Computed values

crystal; case; functional; remark; Bader charge of that O [e]
oxygen interstitial in a-InGaZnO4; charge -1, with O bonded to Zn at 1.98 Å, In at 2.07 Å, Zn at 2.14 Å, In at 2.43 Å; DFT-r2SCAN; a learned potential made the glass; -1.05
interstitial O in amorphous In-Ga oxide (In:Ga = 3:1); charge -1, with O bonded to In at 2.19 Å, In at 2.31 Å, In at 2.31 Å, In at 2.51 Å; DFT-r2SCAN; a learned potential made the glass; -1.01
interstitial O in amorphous In-Zn oxide (In:Zn = 5:1); charge -1, with O bonded to Zn at 1.94 Å, Zn at 1.96 Å, In at 2.07 Å; DFT-r2SCAN; a learned potential made the glass; -0.96
a-In-Ga-Zn-O (In:Ga:Zn = 2:1:1) containing an O_i defect; charge -1, with O bonded to Ga at 1.91 Å, Zn at 1.98 Å, Zn at 2.06 Å, Ga at 2.18 Å; DFT-r2SCAN; a learned potential made the glass; -1.17
a-In-Ga-Zn-O (In:Ga:Zn = 1:4:1) containing an O_i defect; charge state -1, bond lengths O–Ga 1.85 and 1.98 Å, O–Zn 2.08 Å; DFT-r2SCAN; "a learned potential made the glass; a lower form of another sort isn't counted"; -1.06
a-In-Ga-Zn-O (In:Ga:Zn = 3:1:1) containing an O_i defect; charge -1, with O bonded to Ga at 1.86 Å, In at 2.10 Å, Zn at 2.12 Å; DFT-r2SCAN; a learned potential made the glass; -1.21
amorphous indium zinc oxide (In:Zn = 2:1 in atomic ratio) with interstitial oxygen; -1 charge state, O coordinated to three In atoms at 2.13, 2.23 and 2.36 Å; DFT-r2SCAN; a learned potential made the glass; -0.99
a-In-Ga-Zn-O (In:Ga:Zn = 3:2:1) containing an O_i defect; charge -1, with O bonded to Ga at 1.89 Å, In at 2.26 Å; DFT-r2SCAN; a learned potential made the glass; -0.79
a-In-Ga-Zn-O (In:Ga:Zn = 1:3:6) containing an O_i defect; -1 charge state, O coordinated to three Zn atoms at 1.96, 2.03 and 2.05 Å; DFT-r2SCAN; "a learned potential made the glass; a lower form of another sort isn't counted; the holes would rather be in the valence band"; -0.97
amorphous indium gallium oxide (In:Ga = 1:2 in atomic ratio) with interstitial oxygen; charge state -1, bond lengths O–Ga 1.80 and 1.84 Å, O–In 2.27 Å; DFT-r2SCAN; a learned potential made the glass; -1.27
interstitial O in amorphous In-Ga-Zn oxide (In:Ga:Zn = 5:1:6); charge -1, with O bonded to Zn at 1.96 Å, In at 2.14 Å, In at 2.22 Å, Ga at 2.34 Å; DFT-r2SCAN; a learned potential made the glass; -1.13
interstitial O in amorphous In-Ga oxide (In:Ga = 2:1); charge -1, with O bonded to Ga at 1.99 Å, In at 2.15 Å, In at 2.22 Å, In at 2.30 Å; DFT-r2SCAN; a learned potential made the glass; -1.10